Q: What does RPBE give for the (10-10) surface of CuIr2O6 (space group P321)?
A: The O adsorption energy (RPBE) is 2.18 eV, the OH adsorption energy (RPBE) is 0.48 eV and the energy of adsorption of O minus that of OH using the Hammer–Hansen–Nørskov revised PBE (RPBE) functional is 1.69 eV.

Q: What does RPBE give for the (112) surface of YPt5As (space group P4/mmm) (slab: large)?
A: The O adsorption energy (RPBE) is 0.65 eV.

Q: What does RPBE give for the (1 0 4) surface plane of Al₄Fe₃Mn (space group P4/mmm)?
A: The O adsorption energy (RPBE) is -0.999 eV.

Task: estimate the RPBE result for the (0 1 0) surface plane of As₄SrTh₃ (space group Pmmm).
Answer: O adsorption energy (RPBE) -1.22 eV, CO adsorption energy (RPBE) -0.59 eV and energy of adsorption of O minus that of CO using the Hammer–Hansen–Nørskov revised PBE (RPBE) functional -0.63 eV